Formula & Symmetry & Theory & Bulk modulus [GPa] \\
\hline
Lu3Li3C2Cl4 & P-3m1 & DFT (r2SCAN) & 63 \\
Rb2CdC2O6 & R-3m & DFT (r2SCAN) & 52 \\
AgKSe & P4/nmm & r2SCAN+rVV10 & 34 \\
Zn2Cu3Ca4P5 & P6_3/mmc & DFT (r2SCAN) & 79 \\